Computed values

When a (010)-oriented CoGeNa₂O₄ surface [Pc, no. 7] (O-terminated, with NaCo, O and O beneath) is calculated with r²SCAN+U, the atom-projected moment m of the Co atoms closest to the surface is 2.42 Bohr magnetons.
We ran r²SCAN on AgAlO2 [P63/mmc] and found that its shortest Al–O bond length is 1.92 Å and its shortest Ag–O bond length is 2.11 Å.
We ran r²SCAN on V(In)× in In₂Pt₃ [P6₃/mmc, no. 194] (site 2b at 0 0 0.25, In-rich) and found that its energy of formation is 2.9 eV.
When a (010)-oriented Mg₂O₃Sr surface [Immm, no. 71] (Mg2O3Sr-terminated, with Mg2O3Sr beneath, from the bulk band edges) is calculated with HSE06, the CBM depth below vacuum is 0.7 eV.
When Al(Zn) in Ruddlesden-Popper F₇K₃Zn₂ (in the growth that favours it most) is calculated with r²SCAN with HSE06 band edges (remark: further charges may be stable), the formation energy in the +1 charge state with the Fermi level at the valence band maximum is -3.87 eV.
We ran r²SCAN+rVV10 with HSE06 band edges on Sm(Cd) in ordered CdTe₀.₈₇₅Se₀.₁₂₅ [F4̄3m, no. 216] (site 16e at 0.62 0.62 0.62, in the growth that favours it most) and found that its formation energy in the +1 charge state with the Fermi level at the valence band maximum is 0.57 eV and its formation energy in the 0 charge state with the Fermi level at the valence band maximum is 1.95 eV.
When V(In)× in AlAs₃In₂ [I4̄m2, no. 119] (In-rich) is calculated with r²SCAN+rVV10 (remark: ends as As on In's site beside a vacancy of As), the energy of formation is 3.4 eV.
We ran r²SCAN on a neutral O vacancy in Ti3Cu3O [Fd-3m] (O-rich) and found that its formation energy without structural relaxation is 6.09 eV and its total moment difference (final − initial) is 1.3 Bohr magnetons.